Computed values

FeNi$_{3}$B$_{2}$ [Fmm2], +1.5% (100) biaxial strain, out-of-plane dimension fixed | DFT (PBEsol) | density of states within about 0.2 eV of the Fermi energy 0.811 states/eV per atom | spin polarization near E$_{F}$ -32.73 % | largest atomic spin magnetic moment 2.135 Bohr magnetons